Calculated properties

formula	space group	system	method	remark	base-10 logarithm of the number of vacancies per host atom needed to bind half of the phosphorus atoms at 100 °C	base-10 logarithm of the number of vacancies per host atom needed to bind half of the phosphorus atoms at 400 °C	base-10 logarithm of the number of vacancies per host atom needed to bind half of the phosphorus atoms at 800 °C
Al₂Pt	#225	P bound to the Pt vacancy	RPBE on rescaled r2SCAN geometries	not checked against measurements; the lowest interstitial has a host atom off its site, which may take a high barrier to reach; in the undisturbed crystal it would dissolve less, bind to vacancies much more strongly and perhaps move faster	-33.0	-18.2	-11.3
NTi	#225	P bound to the N vacancy	r2SCAN+rVV10 on rescaled r2SCAN geometries	not checked against measurements; the small cell strains the interstitial, raising its energy	-95.2	-52.4	-32.6
NTa	#187	P bound to the Ta vacancy	r2SCAN meta-GGA	not checked against measurements; the small cell strains the interstitial, raising its energy	-76.5	-42.8	-27.2
Si₂Ti	#63	P bound to the Ti vacancy	RPBE on rescaled r2SCAN geometries	not checked against measurements; the lowest interstitial has a host atom off its site, which may take a high barrier to reach; in the undisturbed crystal it would dissolve less, bind to vacancies more strongly and perhaps move faster	-37.6	-20.8	-13.0
CoSi	#198	P bound to the Co vacancy	PBEsol on rescaled r2SCAN geometries	not checked against measurements	-47.9	-26.5	-16.6